Compound; Case; Theory; Mean distance to the nearest neighbour [Å]; Height between the outermost atoms [Å]; Lattice constant a [Å]; Lattice constant b [Å]; Mean distance from the Sn site to its 3 nearest neighbours [Å]
Sn2SSe; sheet; GGA-PBEsol; 2.628; 2.755; 4.134; 4.229; 2.757